Calculated properties

Calculations on the chromium vanadium oxide CrVO4 (P2/c) with HSE yield a sizes of the largest moments within atomic spheres (Cr) of 2.39 μB. When CrVO4 (CrVO4 type, Cmcm) is measured, the ordered moment is 2.1 μB (for Cr, neutron diffraction).

Calculations on the sodium cadmium uranium bromide Na2CdUBr8 (P2/m) with HSE yield a sizes of the largest moments within atomic spheres (U) of 1.94 μB.